Crystal & Symmetry & System & Theory & Remark & Surface formation energy [J m⁻²] \\
\hline
Sc₂Cu₂Sn (110) & Cmmm, orthorhombic & 7.9 Å thin film & PBEsol & - & 1.6 \\
CaInN (110) & P4/nmm, tetragonal & 10.2 Å thin film & r2SCAN & - & 0.5 \\
RhAu8 & I4/mmm & (100) surface, 8.6 Å film & PET-OMat-S (machine-learned potential) & - & 1.0 \\
NaCuZrTe₃ (001) & Pnma, orthorhombic & 5.4 Å thin film & r2SCAN & - & 0.2 \\
RbNaCdO2 & C2/c & (001) surface, 9.6 Å film & PBEsol & - & 0.5 \\
Ca₃Pd (100) & Pnma, orthorhombic & 7.7 Å thin film & optPBE-vdW & doubtful: it includes the strain energy of another functional's geometry & 0.7 \\
Li₂MgZnN₂ (112̄0) & R3m, rhombohedral & 6.9 Å thin film & SCAN+rVV10 & doubtful: it includes the strain energy of another functional's geometry & 1.4 \\
ThNF (101̄0) & R3̄m, rhombohedral & 3.4 Å thin film & PET-MAD-S 1.6 (machine-learned potential) & - & 1.2 \\
HfTi₂C₂N (112̄0) & P3m1, trigonal & 9.3 Å thin film & PBEsol & - & 3.6 \\
Au₂In₃ (0001) & P6₃/mmc, hexagonal & 19.9 Å thin film & mBEEF & - & 0.6 \\
Ti₄TaN₄ (100) & I4/m, tetragonal & 10.0 Å thin film & r²SCAN+D3(BJ)-ATM+SOC & doubtful: it includes the strain energy of another functional's geometry & 2.7 \\
Zr₅Te₄ (001) & I4/m, tetragonal & 5.7 Å thin film & PBEsol & - & 1.2 \\
NiAgBi₂ (112̄0) & P3̄m1, trigonal & 12.9 Å thin film & r2SCAN & - & 0.7 \\
Pd₃ZnIn₂ (101) & P4/mmm, tetragonal & 6.0 Å thin film & PBEsol & - & 1.4 \\
Ca₄IrCu (001) & C2/c, monoclinic & 5.3 Å thin film & PBEsol & - & 0.5 \\
La₂Ni₃Si₂ (001) & C2/m, monoclinic & 11.9 Å thin film & r²SCAN+rVV10 & doubtful: it includes the strain energy of another functional's geometry & 1.6 \\
HgPbO₃ (112̄0) & R3̄, rhombohedral & 5.8 Å thin film & HSE06 & doubtful: it includes the strain energy of another functional's geometry & 0.4 \\
Hf₂N₂O (010) & P2₁/m, monoclinic & 5.1 Å thin film & LDA & doubtful: it includes the strain energy of another functional's geometry & 2.4 \\
ScRuCoP₂ (100) & I4̄m2, tetragonal & 7.6 Å thin film & r²SCAN+rVV10 & - & 2.2 \\
ordered Ba₀.₅Sr₀.₅ (110) & I4₁/amd, tetragonal & 10.1 Å thin film & PBEsol & - & 0.4 \\
La2SbSe & R-3m & (11-20) surface, 8.9 Å film & r2SCAN & - & 1.0 \\
YNbSi (100) & I4/mmm, tetragonal & 3.9 Å thin film & r2SCAN & - & 1.8 \\
Nb₂CuC (112̄0) & P6₃/mmc, hexagonal & 4.7 Å thin film & N12 & doubtful: it includes the strain energy of another functional's geometry & 2.6 \\
D03 Fe₃Ge (110) & - & 8.0 Å thin film & HSE06 & doubtful: it includes the strain energy of another functional's geometry & 1.2 \\